Task: estimate the HISS result for V_O defect in amorphous In-Ti oxide, In/Ti = 5/1 (remark: a learned potential made the glass; leaves out levels buried in the valence band; some of its traps are shallow in r2SCAN, and may ionise in a larger cell).
Answer: site-to-site standard deviation of the filled Kohn-Sham defect level, q = 0 0.47 eV